| Crystal | Space group | Method | Shear modulus μ [GPa] | Modulus of elasticity in tension [GPa] |
|---|---|---|---|---|
| CoZn4 intermetallic | I4/m | r2SCAN | 53 | 138 |
| palladium aluminum phosphide (Pd5AlP) | P4/mmm | r2SCAN | 71 | 189 |
| scandium titanium oxide (Sc2TiO5) | Cmc2_1 | r2SCAN | 71 | 188 |
| scandium hafnium nitride (Sc3HfN4) | Pm-3m | r2SCAN | 184 | 437 |
| CdTa2N3 | P63/mcm | r2SCAN | 150 | 382 |
| LiSiS2 | P2/c | r2SCAN+rVV10 | 17 | 44 |
| indium aluminum phosphide (In7AlP8) | F-43m | r2SCAN+rVV10 | 35 | 92 |
| titanium tin antimonide (Ti6SnSb) | Pm-3 | PBEsol | 35 | 96 |
| Hf4GeSi3 | P2_1/m | r2SCAN | 96 | 238 |
| Sb3Se2 | C2/m | r2SCAN+rVV10 | 19 | 49 |
| zirconium silver oxide (Zr4Ag2O) | Fd-3m | r2SCAN | 55 | 147 |
| LaHg2 intermetallic | P6/mmm | r2SCAN+D4 | 26 | 68 |
| zirconium niobium carbide (ZrNb3C4) | R-3m | r2SCAN | 206 | 499 |
| samarium rhenium oxide (Sm2ReO5) | P4/n | r2SCAN | 68 | 177 |
| Ca2MnO4 | I4/mmm | r2SCAN | 98 | 245 |
| GdNi2 | Fd-3m | r2SCAN | 49 | 131 |
| Pd5GeSb | P4/mmm | r2SCAN | 49 | 133 |
| Nd5AlTe4 | I4/m | r2SCAN+rVV10 | 33 | 83 |
| zinc manganese selenide (Zn3MnSe4) | P-43m | r2SCAN | 25 | 66 |
| V(PO4)F | C2/c | r2SCAN | 58 | 140 |
| indium telluride (InTe5) | Cm | r2SCAN+rVV10 | 5 | 15 |
| Pd2InSe3 | P-3m1 | r2SCAN+rVV10 | 26 | 68 |
| TbNi6Ge4 | R-3m | r2SCAN | 38 | 106 |
| cadmium beryllium telluride (CdBeTe2) | I-42d | r2SCAN | 24 | 63 |